Q: What does PBEsol give for Mo1 N2 Ti1 (space group #38)?
A: The Debye temperature (elastic) is 877.9 K.

Task: estimate the r2SCAN result for Cu2 Mg1 Se4 Si1 (space group #31) (+2.4% uniaxial strain parallel to [010]) (remark: without LO-TO splitting).
Answer: top zone-centre optical mode 408 cm^-1

Task: estimate the HSE06 result for ordered Ba1.5Sr1.5Zn (space group #71).
Answer: bulk modulus B0 14 GPa

Q: What does LDA give for Cd2 O1 S1 (space group #156) (at a pressure of 0.5 GPa)?
A: The wavenumber of the lowest-lying optical phonon at the Brillouin zone centre (negative if imaginary) is 35.46 cm^-1.

Task: estimate the LDA result for Ge1 N2 O1 Si1 (space group #8) ((001) plane strained biaxially by +1%).
Answer: theoretical band gap Eg 3.60 eV

Q: What does PBE0 give for calcium orthogermanate (space group #40)?
A: The theoretical band gap Eg is 6.00 eV.

Q: What does PBEsol give for Ga2 La1 Zn1 (space group #123)?
A: The elastic tensor component C13 is 43.45 GPa, the elastic tensor component C33 is 122.9 GPa, the elastic tensor component C44 is 46.63 GPa, the Drude plasma energy ħω_p averaged over directions is 4.592 eV, the basal-plane Drude plasma energy ħω_p is 4.681 eV and the unscreened plasma frequency along c is 4.409 eV.

Q: What does r2SCAN give for ordered Hg0.4Cd0.6S0.8Se0.2 (space group #160) ((0001) plane strained biaxially by +2%)?
A: The theoretical band gap Eg is 0.29 eV.